orthorhombic TaPt (space group No. 63) by PBE → mass per unit volume 18.51 g/cm^3, energy relative to the most stable decomposition products 84 meV/atom, energy of cohesion 7.39 eV/atom, total density of states (TDOS) at E$_F$ 1.00 per eV per atom
tetragonal Ti$_3$CuP$_2$ (space group No. 115) by r2SCAN → mass per unit volume 5.29 g/cm^3, energy relative to the most stable decomposition products 136 meV/atom, energy of cohesion 5.04 eV/atom, total density of states (TDOS) at E$_F$ 0.60 per eV per atom
tetragonal BiThTe (space group No. 129) by r2SCAN → mass per unit volume 9.97 g/cm^3, energy relative to the most stable decomposition products -28 meV/atom, energy of cohesion 4.57 eV/atom, total density of states (TDOS) at E$_F$ 0.423 per eV per atom
tetragonal Cs$_4$KCo$_2$F$_{12}$ (space group No. 123) by r2SCAN+U → mass per unit volume 4.22 g/cm^3